First-principles data

[DFT-PBEsol] cubic Mn2Co21B6 in Fm-3m, Pd incorporated on the Co sublattice (12-fold site), 1-in-21 replacement: energy of substitution = 0.34 eV
[DFT (LDA)] 1T-HfS2 in P-3m1, Te substituting for S, 1 in 18 (remark: doubtful: it includes the strain energy of another functional's geometry): energy of substitution = 1.50 eV